[r²SCAN] YMgPt2Ge2 (space group No. 164): C_abs/V of a small sphere in water (400–700 nm) = 21 μm²/μm³, C_abs/V of a small sphere in water (700–1350 nm) = 5.6 μm²/μm³
[r²SCAN] HfTi2Ag (space group No. 123): C_abs/V of a small sphere in water (400–700 nm) = 17 μm²/μm³, C_abs/V of a small sphere in water (700–1350 nm) = 3.7 μm²/μm³
[r2SCAN+rVV10] Cu3TeS (space group No. 11): C_abs/V of a small sphere in water (400–700 nm) = 9.3 μm²/μm³, C_abs/V of a small sphere in water (700–1350 nm) = 16 μm²/μm³
[r²SCAN] Co2NiSb6 (space group P-31m): C_abs/V of a small sphere in water (400–700 nm) = 9.2 μm²/μm³, C_abs/V of a small sphere in water (700–1350 nm) = 3.1 μm²/μm³